Calculated properties

Crystal; Symmetry; Functional; Result
RbIO2F2; Pca21; DFT (r2SCAN); "F 2p electron count per atom (filled states) 5.6; normalized first moment of the occupied F 2p projected density of states about the VBM -3.07 eV"
V6NiAs; Pm-3; DFT (r2SCAN); "V 3d electron count per atom (filled states) 4.0; DOS-weighted average of E − EF over occupied V 3d states -1.72 eV; Ni 3d electron count per atom (filled states) 8.7; DOS-weighted average of E − EF over occupied Ni 3d states -2.66 eV; As 4s electron count per atom (filled states) 1.5; DOS-weighted average of E − EF over occupied As 4s states -12.76 eV"
BaSi₇N₁₀; Pc, monoclinic; DFT (r2SCAN); "Ba 5p electron count per atom (filled states) 6.0; normalized first moment of the occupied Ba 5p projected density of states about the VBM -11.76 eV; Si 3p electron count per atom (filled states) 1.1; normalized first moment of the occupied Si 3p projected density of states about the VBM -5.01 eV; N 2p electron count per atom (filled states) 4.6; normalized first moment of the occupied N 2p projected density of states about the VBM -3.54 eV"
CaAgSb; P63mc; r²SCAN+rVV10; "Ag 4d electron count per atom (filled states) 9.9; normalized first moment of the occupied Ag 4d projected density of states about the VBM -5.55 eV; Sb 5s electron count per atom (filled states) 1.7; normalized first moment of the occupied Sb 5s projected density of states about the VBM -10.00 eV; Sb 5p electron count per atom (filled states) 4.6; normalized first moment of the occupied Sb 5p projected density of states about the VBM -2.96 eV"